Computed values

PBEsol ΔSCF on r2SCAN+rVV10 geometries predicts that a Pt atom (in a molecule with no bond to the surface; bonded to 8 C) of intact adsorbed Pt(MeCp)Me3 on clean NiAl(110) surface (coverage 1.08 per nm²) (remark: not checked against measurements; a charge-transfer final state, so the main line may lie higher; less sure for a transition metal in a compound) has a core-level Pt 4f7/2 binding-energy shift (relative to Pt bonded to 8 C in gaseous Pt(MeCp)Me3, after adding the adsorbate-free surface's work function) of -0.71 eV.